Calculated properties

Q: What does DD-PBE0 on HSE06 geometries give for a pair made of substitutional Mg on the In site and substitutional Hf on the In site (MgIn–HfIn) in cubic indium oxide (charge +1, spin 1/2, on the In site with 6 O at a mean 2.18 Å and the In site with 6 O at a mean 2.19 Å, about C1 symmetry, nucleus: In with 6 O at 2.12 to 2.29 Å, 2.29 Å from the atom with the most spin)?
A: The e²Qq/h of ¹¹⁵In is 185 MHz and the Voronoi atomic spin population ρ is -0.005 electrons.